Calculated properties

| Crystal | Space group | Case | Method | Interstitial hydrogen's donor level below the conduction-band bottom [eV] | Defect's deepest level, from the nearer band edge [eV] |
|---|---|---|---|---|---|
| O5 Ta1 V1 | Pnma | H interstitial | r2SCAN+rVV10, against HSE06's band edges | 0.41 | 0.41 |